Task: estimate the r2SCAN+rVV10 result for an unsupported w-AlN(0001) film (P6_3mc, 6 cation layers) (2×2 cell, with 1 × (F⁻ added on the positive face and H⁺ added on the negative face) per 33 Å² cell, faces named by its polarization as cut) (remark: not checked against measurements; the film left that phase as it relaxed, and what it became depends on the search).
Answer: cation interlayer distance d_1,2, counted from the positive polar face 2.374 Å, cation interlayer distance d_2,3, counted from the positive polar face 2.738 Å, cation interlayer distance d_3,4, counted from the positive polar face 2.433 Å, cation interlayer distance d_4,5, counted from the positive polar face 2.712 Å and cation interlayer distance d_5,6, counted from the positive polar face 2.371 Å

Task: estimate the r2SCAN+rVV10 result for an M-phase (P21/c) Hf₀.₅Zr₀.₅O₂ (011) film with 8 layers of metal ions and vacuum on both sides (Hf/Zr in alternate layers, double-sided adsorption, 1 NH₃ per side, cell area 38 Å²) (remark: not checked against measurements; sensitive to the arrangement of H).
Answer: interlayer spacing between cation layers 1 and 2 (numbered from the surface with the higher vacuum level) 1.409 Å, interlayer spacing between cation layers 2 and 3 (numbered from the surface with the higher vacuum level) 2.203 Å, interlayer spacing between cation layers 3 and 4 (numbered from the surface with the higher vacuum level) 1.517 Å, interlayer spacing between cation layers 4 and 5 (numbered from the surface with the higher vacuum level) 2.162 Å, interlayer spacing between cation layers 5 and 6 (numbered from the surface with the higher vacuum level) 1.516 Å and interlayer spacing between cation layers 6 and 7 (numbered from the surface with the higher vacuum level) 2.205 Å

Task: estimate the r2SCAN+rVV10 result for an unsupported w-GaN(0001) film (P6_3mc, 6 cation layers) (2×2 lateral cell of 35 Å², positive face decorated with NH₂⁻ and negative face with H⁺, 2 per face per cell) (remark: not checked against measurements).
Answer: cation interlayer distance d_1,2, counted from the positive polar face 2.581 Å, cation interlayer distance d_2,3, counted from the positive polar face 2.585 Å, cation interlayer distance d_3,4, counted from the positive polar face 2.578 Å, cation interlayer distance d_4,5, counted from the positive polar face 2.578 Å and cation interlayer distance d_5,6, counted from the positive polar face 2.583 Å